We ran r²SCAN with semicore states on an O atom (bonded to 1 Ga and 2 Zn at 1.82 to 1.94 Å) in a-InGaZnO4 (cooling rate 3 K/ps) (defect-free, quenched sample 7) (remark: such values missed their lab check; a learned potential made the glass) and found that its ¹⁷O quadrupole coupling C_Q (eQV_zz/h) is 5.34 MHz.